wurtzite aluminum nitride [P63mc], Be_Al–Y_Al center, charge 0, spin 1/2, about C1 symmetry, nucleus: Al with 4 N at 1.84 to 1.94 Å, 1.94 Å from the atom with the most spin
functional: HSE06
remark: the isotropic part lacks core polarization
²⁷Al principal hyperfine constant A_ii (smallest in magnitude): -17.8 MHz
aluminum-27 A-tensor principal value ranked second by magnitude: -19.7 MHz
largest-magnitude principal value of the ²⁷Al hyperfine tensor: -20.3 MHz

α-aluminium oxide [R-3c], Pt_Al defect, charge -2, spin 1/2, about C1 symmetry, nucleus: Al with 6 O at 1.86 to 1.97 Å, 4.59 Å from the atom with the most spin
functional: HSE06
remark: this charge is never the stable one; the isotropic part lacks core polarization
²⁷Al principal hyperfine constant A_ii (smallest in magnitude): 5.76 MHz
aluminum-27 A-tensor principal value ranked second by magnitude: 5.89 MHz
largest-magnitude principal value of the ²⁷Al hyperfine tensor: 7.49 MHz